compound	functional	Al-N distance (new bond in the first product) [Å]	Al-N Mayer bond order (new bond in the first product)	Hirshfeld charge on the Al in the first product [e]	H-C distance (new bond in the second product) [Å]	H-C Mayer bond order (new bond in the second product)
the gas-phase protolysis Al(CH3)3 + (CH3)2NNH2 → Al(CH3N(CH3)NH)(CH3)2 + CH4	ωB97X-D3(BJ)	1.84	1.35	0.50	1.10	1.00